{"compound": "Co", "space_group": "Fm-3m", "system": "Mn-N pair (Mn on Co's site and interstitial N), 108-site supercell, 3.07 Å apart, sharing 3 host neighbours, N beside 6 Co", "method": "r2SCAN", "Mn site moment, m(Mn) [μ_B]": 3.49, "N site moment, m(N) [μ_B]": 0.02}
{"compound": "zirconium disilicide", "space_group": "Cmcm, no. 63", "system": "vacancy-mediated migration of Mn, Zr-site substitution with a V_Zr partner, c < a < b setting", "method": "PBEsol on r2SCAN geometries", "transition-state manganese magnetic moment [μ_B]": 1.87}